B1-phase GaN with Be occupying 8.33% and Ti occupying 8.33% of cation sites, fully relaxed Ga₄₀Be₄Ti₄N₄₈ supercell, one special quasi-random structure
functional: r²SCAN+rVV10
remark: not checked against measurements
a-axis length: 4.208 Å

amorphous In-Zn oxide (In:Zn = 1:2), O atom (neighbours Zn at 1.91 Å (which has 4 O), Zn at 1.92 Å (4 O), Zn at 1.92 Å (4 O), Zn at 2.10 Å (4 O); 2.66 Å from the defect) at an O vacancy with one H 2.9 Å away (charge -1; as H on metal; the missing O was bonded to 4 Zn; the metals nearest to the vacant site are Zn at 1.5 Å, Zn at 1.6 Å, Zn at 1.8 Å, Zn at 2.3 Å and Zn at 3.2 Å)
functional: HSE06 ΔSCF on r²SCAN geometries
remark: not checked against measurements; a learned potential made the glass; it may ionize in a larger cell; metals trap two of the electrons, and in HSE06 such forms are almost never as stable as charge +1; without the cell's charged background, about 0.2 eV higher per unit of positive charge
O 1s chemical shift in binding energy, referenced to the average of all O sites in the defect-free film: -0.35 eV

a-InGaZnO (In:Ga:Zn = 2:1:3), O atom (neighbours Zn at 1.87 Å (which has 3 O), In at 2.17 Å (6 O), In at 2.20 Å (5 O), In at 2.25 Å (5 O); 2.56 Å from the defect) at an O vacancy (charge +2; the missing O was bonded to 2 In, 1 Ga and 1 Zn; nearest metals In at 2.4 Å, In at 2.5 Å, Zn at 2.6 Å, Ga at 2.8 Å and Zn at 2.9 Å), spectrum broadened by 1 eV, photon energies calibrated using the experimental ZnO peak
functional: r²SCAN with half a core hole
remark: not checked against measurements; a learned potential made the glass
O K-edge XAS peak cross-section (1st of 4 peaks): 1.34 Mb
O K-edge absorption cross section at the 2nd of 4 peaks: 0.83 Mb
peak absorption cross section σ_peak at the oxygen K edge (3rd peak out of 4): 0.64 Mb
σ_peak (O K-edge, peak 4 of 4): 0.54 Mb

indium gallium oxide (amorphous, 3 In per 1 Ga), O atom (neighbours In at 2.07 Å (which has 6 O), In at 2.09 Å (6 O), In at 2.19 Å (6 O)), defect-free, melt-quenched sample 8, broadened by 1 eV, energy scale aligned to the experimental peak of ZnO
functional: r²SCAN with a full core hole
remark: such values missed their lab check; a learned potential made the glass
onset energy of the oxygen K-edge NEXAFS spectrum at the 0.25 Mb level: 530.88 eV
O K-edge absorption centroid position in the 528–548 eV window: 538.39 eV
photon energy of the 1st of 4 absorption maxima at the oxygen K edge: 532.5 eV
position of the 2nd of 4 oxygen K-edge absorption peaks: 538.3 eV
photon energy at the 3rd of 4 O K-edge absorption maxima: 544.6 eV
energy position of peak 4 of 4 in the O K-edge X-ray absorption near-edge structure: 546.6 eV

Os (P63/mmc), free-standing 3.01 nm thick (11-20) film, 22 atomic layers
functional: RPBE on rescaled r²SCAN geometries
remark: functionals differ widely on its moments
N(EF): 0.840 states/(eV atom)

amorphous-phase Hf₂Si₂O₅N₂, reaction Hf-N + H2 → Hf-H + H-N of one molecule with one Hf-N bond, reactive Hf–N bond of 2.05 Å, one chosen for a low product, attacked Hf bound to 3 N and 3 O, leaving N bound to 1 Si and 2 Hf, angles 116° and 130° to the bond
functional: PBE0-D3(BJ) on r²SCAN+rVV10 geometries
remark: not checked against measurements; a learned potential made the glass; the search is unsure in glasses with a metal
insertion energy of the intact molecule from the gas phase to a site beside the bond in the empty glass: 0.30 eV

beta-Ga2O3 (C2/m), Be on Ga's site next to F on O's site, in its lowest form at each charge
functional: DFT-r2SCAN
remark: not checked against measurements
ΔV_rel (q = +1, EF = EV): -5.6 Å^3
V_rel (q = +1, EF = CBM): 1.6 Å^3

amorphous In-Ga-Zn oxide (In:Ga:Zn = 2:1:1), In atom (bonded to 6 O; 3.87 Å from the defect) at two interstitial H from a split H2 (charge 0; as one H on metal and a hydroxyl; the metals nearest to either H are In at 1.7 Å, Zn at 2.5 Å, Ga at 2.6 Å, In at 2.6 Å and Ga at 3.0 Å)
functional: DFT-r2SCAN
remark: such values missed their lab check, which had only other elements; a learned potential made the glass; the structure isn't a minimum in HSE06
¹¹⁵In C_Q: 157 MHz
asymmetry parameter η of the electric field gradient tensor: 0.56

aqueous cleavage of the Si-O bond of Si(OH)2-O in the ring Si(OH)2O(SiH2O)4 (a cluster model of SiO2) by F⁻ with NH4⁺, 3 additional explicit water molecules, 1 M preassociated etchant, associative pathway
functional: PBE0-D3(BJ)/SMD//B3LYP-D4
remark: this method missed its lab check; the change with temperature is unreliable
log10 of the pseudo-first-order Eyring rate constant per bond in s⁻¹ at 80 °C and 1 mol/L preassociated etchant: 2.5

hafnon (HfSiO₄), titanium-on-hafnium substitution paired with an oxygen monovacancy (TiHf–VO), charge -2, spin 1, about Cs symmetry, nucleus: Hf with 7 O at 2.07 to 2.27 Å, 3.28 Å from the atom with the most spin
functional: DFT-HSE06
remark: hardly checked against measurements for such a metal; the isotropic part lacks core polarization
¹⁷⁷Hf isotropic hyperfine parameter a_iso: 7.25 MHz
¹⁷⁷Hf dipolar HFC A_dip (A∥ = A_iso + 2A_dip): 1.43 MHz

HI on Rh(111) with 11.9 preadsorbed F atoms per nm², surface cell area 1.01 nm²
functional: r²SCAN+rVV10//rev-vdW-DF2
remark: the same calculation in rev-vdW-DF2 missed its lab check on clean surfaces; an adsorbed state may be short-lived; the slab's lower magnetic state isn't used
adsorption energy ΔE_ads (exothermic negative): -0.86 eV
shift in adsorption energy vs. the clean surface (positive if weaker): 0.04 eV

substitutional H on an O site in a-In₂O₃ (150-atom supercells), site-averaged value
functional: DD-PBE0 + transition-state theory with r²SCAN prefactors
remark: a learned potential made the glass; not checked against measurements; in r2SCAN it would probably ionise first at most sites
log10 k_hop(100 °C) in s⁻¹, minimum-Ea H migration between metal cations, defect charge +1: -3.7
log10 k_hop(250 °C) in s⁻¹, minimum-Ea H migration between metal cations, defect charge +1: 1.1
log10 k_hop(400 °C) in s⁻¹, minimum-Ea H migration between metal cations, defect charge +1: 3.8